Simulation summary

MnP-type NiSi, single-crystalline, specularity parameter p = 0, average over crystal orientations
functional: r²SCAN + a Boltzmann size-effect model
remark: not checked against measurements; its bulk resistivity comes from a calculation that missed its lab check
square-wire resistivity at 295 K (5 nm wide): 34.5 μΩ cm
square-wire resistivity at 295 K (10 nm wide): 21.7 μΩ cm
square-wire resistivity at 295 K (20 nm wide): 15.2 μΩ cm
square-wire resistivity at 295 K (50 nm wide): 11.4 μΩ cm